r2SCAN+DMFT at 600 K with J = 1.1 eV and a fixed double counting, paramagnetic, with an assumed rate for phonons predicts that Nd2Fe15Co2 (R-3m) (j: 1.1, double counting: fixed, bands: r2scan, kelvin: 600) has a paramagnet's resistivity at 600 K by DMFT of 122 μΩ cm and a paramagnet's Seebeck coefficient at 600 K by DMFT of -5 μV/K.

r2SCAN+DMFT at 600 K with J = 1.2 eV and a fixed double counting, paramagnetic, with an assumed rate for phonons gives Fe3MnTi2 (P63/mmc) (j: 1.2, double counting: fixed, bands: r2scan, kelvin: 600) a paramagnet's resistivity at 600 K by DMFT of 134 μΩ cm and a paramagnet's Seebeck coefficient at 600 K by DMFT of -1 μV/K.

r2SCAN+DMFT at 600 K with a fixed double counting, paramagnetic, with an assumed rate for phonons gives NiAs-type MnAs a paramagnet's resistivity at 600 K by DMFT of 181 μΩ cm and a paramagnet's Seebeck coefficient at 600 K by DMFT of -6 μV/K.

r2SCAN+DMFT at 600 K with J = 1.8 eV and a fixed double counting, paramagnetic, with an assumed rate for phonons predicts that GaFe3Ta2 (P63/mmc) (j: 1.8, double counting: fixed, bands: r2scan, kelvin: 600) has a paramagnet's resistivity at 600 K by DMFT of 158 μΩ cm and a paramagnet's Seebeck coefficient at 600 K by DMFT of 1 μV/K.

r2SCAN+DMFT at 600 K with J = 1.2 eV and a fixed double counting, paramagnetic, with an assumed rate for phonons gives FeIr3 (Pm-3m) (j: 1.2, double counting: fixed, bands: r2scan, kelvin: 600) a paramagnet's resistivity at 600 K by DMFT of 30 μΩ cm and a paramagnet's Seebeck coefficient at 600 K by DMFT of 0.0 μV/K.

r2SCAN+DMFT at 600 K with a fixed double counting, paramagnetic, with an assumed rate for phonons predicts that HfMn (Fd-3m) has a paramagnet's resistivity at 600 K by DMFT of 122 μΩ cm.

r2SCAN+DMFT at 600 K with a fixed double counting, paramagnetic, with an assumed rate for phonons gives Sn3FeMn2 (Cmmm) a paramagnet's resistivity at 600 K by DMFT of 225 μΩ cm and a paramagnet's Seebeck coefficient at 600 K by DMFT of -11 μV/K.

r2SCAN+DMFT at 600 K with J = 1 eV and a fixed double counting, paramagnetic, with an assumed rate for phonons predicts that Mn3As (Cmcm) (j: 1.0, double counting: fixed, bands: r2scan, kelvin: 600) has a paramagnet's resistivity at 600 K by DMFT of 275 μΩ cm and a paramagnet's Seebeck coefficient at 600 K by DMFT of -12.9 μV/K.

r2SCAN+DMFT at 600 K with J = 1.4 eV and a fixed double counting, paramagnetic, with an assumed rate for phonons gives NiMnSi2 (P21) (j: 1.4, double counting: fixed, bands: r2scan, kelvin: 600) a paramagnet's resistivity at 600 K by DMFT of 300 μΩ cm.

r2SCAN+DMFT at 600 K with J = 1.3 eV and a fixed double counting, paramagnetic, with an assumed rate for phonons gives Co3Fe5 (Im-3m) (j: 1.3, double counting: fixed, bands: r2scan, kelvin: 600) a paramagnet's resistivity at 600 K by DMFT of 123 μΩ cm and a paramagnet's Seebeck coefficient at 600 K by DMFT of 1 μV/K.

r2SCAN+DMFT at 600 K with J = 0.5 eV and a fixed double counting, paramagnetic, with an assumed rate for phonons gives GaCoMn (I4mm) (j: 0.5, double counting: fixed, bands: r2scan, kelvin: 600) a paramagnet's resistivity at 600 K by DMFT of 101 μΩ cm and a paramagnet's Seebeck coefficient at 600 K by DMFT of -1 μV/K.

r2SCAN+DMFT at 600 K with J = 0.6 eV and a fixed double counting, paramagnetic, with an assumed rate for phonons predicts that C38-type AlMnGe (j: 0.6, double counting: fixed, bands: r2scan, kelvin: 600) has a paramagnet's resistivity at 600 K by DMFT of 271 μΩ cm and a paramagnet's Seebeck coefficient at 600 K by DMFT of -13 μV/K.

r2SCAN+DMFT at 600 K with a fixed double counting, paramagnetic, with an assumed rate for phonons predicts that NiMnSi (P63/mmc) (double counting: fixed, bands: r2scan, kelvin: 600) has a paramagnet's resistivity at 600 K by DMFT of 203 μΩ cm and a paramagnet's Seebeck coefficient at 600 K by DMFT of -11 μV/K.

r2SCAN+DMFT at 600 K with J = 0.88 eV and a fixed double counting, paramagnetic, with an assumed rate for phonons gives Al2CoMn (I4/mmm) (j: 0.88, double counting: fixed, bands: r2scan, kelvin: 600) a paramagnet's resistivity at 600 K by DMFT of 117 μΩ cm and a paramagnet's Seebeck coefficient at 600 K by DMFT of -8 μV/K.

r2SCAN+DMFT at 600 K with a fixed double counting, paramagnetic, with an assumed rate for phonons predicts that Fe2MnGe3 (Cmmm) has a paramagnet's resistivity at 600 K by DMFT of 120 μΩ cm and a paramagnet's Seebeck coefficient at 600 K by DMFT of -4 μV/K.